Simulation summary

formula; symmetry; theory; remark; excess enthalpy over a mechanical mixture of I41/a CaWO₄ and I41/a CaWSe₄ [meV/atom]
CaWSe₂O₂; I4₁; PET-OMAD-S (machine-learned potential); doubtful: the cell and its end members may not have kept one structure; 155.3